Computed values

GGA-PBEsol run on O grain boundary diffusion along the Σ9 (221)[1-10] symmetric tilt boundary in fcc Rh (remark: the same calculation in r2SCAN missed its lab check) finished: segregation energy from its most stable site in bulk Rh (negative if bound) = -1.23 eV
r²SCAN+rVV10//rev-vdW-DF2 run on reaction Al(acac)(CH3)2* → Al(acac)(CH3)* + CH3* on Mo(111), acac: acetylacetonate (remark: the same calculation in rev-vdW-DF2 missed its lab check) finished: activation barrier from the adsorbed reactant = 0.71 eV, energy of the transition state relative to the gas-phase reactant = -2.89 eV
r²SCAN on r²SCAN+rVV10 geometries run on AlN(0001) surface with 3/4 of the topmost Al atoms terminated by NH2 and the remaining 1/4 by NH3, reacted XeF2 (split into Xe (with no bond to the surface), F (with no bond to the surface) and F (on Al)), coverage 1.00 × 10¹⁴ cm⁻² (remark: the slab has an unscreened polarization field; other products may be lower) finished: shift of the vacuum level by the adsorbate (relative to the adsorbate-free surface) = 1.15 eV
r²SCAN+rVV10 run on amorphous SiO2 slab bearing 4.1 OH per square nanometer of surface, band of the antisymmetric deformation of CH3 bonded to N (mixed with the antisymmetric deformation of CH3 bonded to C; 5 modes per cell) at the reacting site before the step O-H* + O-Hf(NEtMe)3* → (O)2Hf(NEtMe)2* + HNEtMe (earlier: Hf(NEtMe)4 binds at O-H and loses NEtMe as HNEtMe), 1.5 nm² per periodic cell (remark: such values missed their lab check in r2SCAN+rVV10; one small patch, and a learned potential made the glass) finished: harmonic wavenumber (intensity-weighted mean) = 1495 cm-1, harmonic wavenumber with D in place of H = 1069 cm-1
r²SCAN on HSE06 geometries run on monoclinic InGaZnO4 (space group P2/m), F in an interstitial position, Ga and Zn ordered in rows, charge 0, spin 1/2, about Cs symmetry, nucleus: Ga with 4 O at 1.81 to 1.86 Å, 1.81 Å from the atom with the most spin finished: quadrupole coupling eQVzz/h of ⁶⁹Ga = 17.4 MHz, net spin on the atom (in its Voronoi cell) = -0.008 electrons
r²SCAN run on the Si-terminated fluorite CoSi2(111) / 8.2 N atoms per nm² / Si-terminated fluorite CoSi2(111) junction, listed from the bottom up, close-packed rows parallel, the two leads twinned (remark: this method missed its lab check; an idealized interface; a lower structure may exist) finished: work of separation (at the weakest cut) = 2.12 J/m²
rev-vdW-DF2 run on a 6-atom Mo cluster on monolayer WS2, lowest form found, unreacted with the surface (remark: the same calculation in r2SCAN+rVV10 missed its lab check) finished: binding energy per atom against isolated adatoms (positive if bound) = 3.22 eV, energy per atom relative to the bulk metal = 2.53 eV, binding energy per atom against free atoms (positive if bound) = 4.23 eV, energy to split into adsorbed clusters of 4 and 2 atoms = 4.94 eV, energy to split into adsorbed clusters of 3 and 3 atoms = 5.83 eV
r²SCAN-D4//ωB97X-D3(BJ) run on the gas-phase dissociative electron attachment e⁻ + CH2SiH3 → SiH2CH2⁻ + H, parent molecule: silylmethyl radical (remark: not checked against measurements) finished: thermochemical threshold energy at 0 K = 2.19 eV
r²SCAN run on H interstitial solute at the Sigma 5 (310) symmetric tilt grain boundary with tilt axis [001] in CsCl-type RuAl, one solute per 0.84 nm² of boundary area (remark: not checked against measurements) finished: Rice-Wang change in the work of separation per solute atom (negative if embrittling) (solute left where the cleavage finds it) = -0.64 eV, change in the work of separation per area (solute left where the cleavage finds it) = -0.12 J/m², free-surface segregation energy from an interstitial site in bulk RuAl (negative if bound) (solute left where the cleavage finds it) = -1.10 eV
HSE06 (partly with r²SCAN force constants) + T-matrix and Boltzmann transport run on zinc-blende GeSi (space group F-43m), Nb on Ge's site, ordered model, charge +1, Nb relaxed off the site, no free-carrier scattering, 1e20 defects/cm³ (remark: the same calculation in r2SCAN missed its lab check on dopants that give free carriers; from a small supercell, whose images affect the defect strongly; the real, disordered material conducts heat much less well) finished: reduction of the lattice thermal conductivity at 300 K = 65 %, added thermal resistivity at 300 K = 14 m K/kW
transition-state theory on rev-vdW-DF2//r²SCAN+rVV10 run on amorphous WO3 with 4.1 × 10¹⁴ OH/cm² (model of W native oxide), dichlorobis(cyclopentadienyl)hafnium adsorbed, A = 1.46 nm², P = 10 Pa (remark: not checked against measurements; one patch of a glass that a learned potential made) finished: log10 of the equilibrium fractional coverage by the intact molecule, ignoring reactions (250 °C) = -6.1
rev-vdW-DF2 run on antiparallel-stacked ZrSe2 bilayer in the AbC AcB configuration, sites labeled bottom to top, uppercase for anions, carriers induced equally by top and bottom gates, Fermi-Dirac occupations at 300 K, frozen geometry (remark: not checked against measurements; rough if the carriers fill a light pocket) finished: Fermi level minus the valence band maximum with 3×10¹³ holes per cm² = -129 meV, Fermi level minus the valence band maximum with 1×10¹³ holes per cm² = -49 meV, Fermi level minus the valence band maximum with 0.3×10¹³ holes per cm² = 9 meV, Fermi level minus the conduction band minimum with 0.3×10¹³ electrons per cm² = -53 meV, Fermi level minus the conduction band minimum with 1×10¹³ electrons per cm² = -22 meV, Fermi level minus the conduction band minimum with 3×10¹³ electrons per cm² = 11 meV
HSE06 on r²SCAN geometries run on amorphous In-Ga-Zn oxide (In:Ga:Zn = 4:2:3), In atom (with a share of the trapped electrons; neighbours O at 2.13, 2.14, 2.14 and 2.32 Å; nearest metal Ga at 2.61 Å; 4.18 Å from the defect) at interstitial H (charge -1; as a hydroxyl; nearest metals Zn at 2.3 Å, Ga at 2.3 Å, Zn at 2.6 Å, Zn at 2.7 Å and In at 2.7 Å) (remark: such values missed their lab check, which had only other elements; a learned potential made the glass; metals trap two of the electrons, and in HSE06 such forms are almost never as stable as charge +1) finished: quadrupole coupling C_Q of ¹¹⁵In = -278 MHz, field-gradient asymmetry η = 0.25
r²SCAN+rVV10 run on Sc-doped wurtzite GaN with Sc on 50% of cation sites, filling adjacent (0001) planes one after another, no external stress, supercell composition Ga24Sc24N48 finished: density = 4.630 g/cm³, effective polar phonon frequency (perpendicular to c) = 531 cm-1, effective polar phonon frequency (along c) = 492 cm-1
RPBE//rev-vdW-DF2 run on P adatom overlayer on Al/Co-terminated CoAl(110), slab cell with a surface area of 0.91 nm² (remark: not checked against measurements; lies above a mixture of thinner and denser layers in rev-vdW-DF2) finished: mean formation energy per adsorbate (14.3 per nm², against PH3(g) and H2(g)) = -0.49 eV
ωB97M-V//PBE0-D3(BJ) run on the gas-phase reaction Ga(NMe2)3 → GaH(NMe2)2 + MeN=CH2 (remark: not checked against measurements) finished: reaction enthalpy at 298 K = 110.4 kJ/mol, Gibbs energy of reaction at 298 K and 1 bar = 57 kJ/mol, Gibbs energy of reaction at 500 K and 1 bar = 19 kJ/mol, Gibbs energy of reaction at 700 K and 1 bar = -20 kJ/mol
HSE06 on r²SCAN geometries run on amorphous In-Ga oxide (In:Ga = 1:2), H atom (neighbours Ga at 1.54 Å (which has 3 O); nearest O at 2.65 and 2.83 Å) at an O vacancy holding two H (charge 0; as two H on metals; the missing O was bonded to 1 In and 2 Ga; nearest metals Ga at 1.9 Å, In at 2.4 Å, In at 3.1 Å, Ga at 3.3 Å and Ga at 3.4 Å) (remark: such values missed their lab check, which had only other elements; a learned potential made the glass; includes a lasting rearrangement of the glass) finished: quadrupole coupling C_Q of ²H = 0.079 MHz, field-gradient asymmetry η = 0.09
GGA-PBEsol run on sapphire (Al2O3), H in an interstitial position, q = +1 finished: distance from H to Al (the 3rd nearest Al) = 2.34 Å, stretching force constant between H and Al (the 3rd nearest Al) = 2.3 eV/Å²
r²SCAN+rVV10 run on rutile TiO2 with 2 Al for Ti and 1 O vacancy in 16 formula units, lowest arrangement found, (101) film strained 50% of the way to the lattice of IrO2, space group Cm (remark: not checked against measurements; the rutile cell can't hold a distortion that may lower it; functionals give different space groups; for one orientation of the dopants) finished: effective coordination number of Ti = 5.6, largest displacement of Ti from its ideal site = 0.39 Å, largest displacement of O from its ideal site = 0.18 Å
r²SCAN run on a-InZnO (In:Zn = 1:2), In atom (neighbours O at 2.13, 2.13, 2.17, 2.20, 2.25 and 2.35 Å; nearest metal Zn at 3.11 Å; 5.24 Å from the defect) at an O vacancy holding one H (charge 0; as H on metal; the missing O was bonded to 3 Zn; nearest metals Zn at 1.6 Å, Zn at 1.7 Å, Zn at 2.8 Å, Zn at 3.1 Å and In at 3.2 Å) (remark: not checked against measurements; a learned potential made the glass; this method's Ga and In couplings were 30 to 70% too small in two measured radicals; the isotropic part lacks core polarization; this form is never the stable one in HSE06) finished: isotropic ¹¹⁵In hyperfine coupling = 27.4 MHz, principal ¹¹⁵In hyperfine value (smallest in size) = 26.6 MHz, principal ¹¹⁵In hyperfine value (middle in size) = 26.7 MHz, principal ¹¹⁵In hyperfine value (largest in size) = 28.8 MHz
r²SCAN+rVV10//rev-vdW-DF2 run on adsorbed HN(CH3)2 on Ni(111) (remark: the same calculation in rev-vdW-DF2 missed its lab check on binding energies) finished: harmonic free energy of adsorption at 10 Pa (200 °C) = -0.02 eV, harmonic free energy of adsorption at 10 Pa (300 °C) = 0.23 eV, harmonic free energy of adsorption at 10 Pa (400 °C) = 0.49 eV
transition-state theory on rev-vdW-DF2//r²SCAN+rVV10 run on Cu (111), bare, reaction HfCp(NMe2)3 → C11H22HfN3* + H* (by C-H scission; HfCp(NMe2)3 = (cyclopentadienyl)tris(dimethylamido)hafnium) at a full inhibitor layer of CF3COOH (bound by CF3COOH → C2O2F3* + ½ H2; 6.1 per nm²), less one molecule per cell,, A = 1.48 nm², P = 10 Pa (remark: not checked against measurements; an unconfirmed saddle; the inhibitors move aside, over an unknown barrier; with estimated vibrations) finished: log10 of the reaction probability per collision (250 °C) = -7.8
ωB97X-D3(BJ) run on gaseous Mo(NMe2)⁻, quintet, anion of: (dimethylamido)molybdenum finished: Mo-N distance = 2.018 Å
HSE run on ordered inverse spinel Zn2SnO4 (space group P4122), B-on-Zn substitution, at the 4a Wyckoff position with 6 O nearest neighbours, average distance 2.13 Å finished: distance from the B atom to its nearest neighbour, O (charge +1) = 1.39 Å, displacement of the B atom from the lattice site (charge +1) = 0.97 Å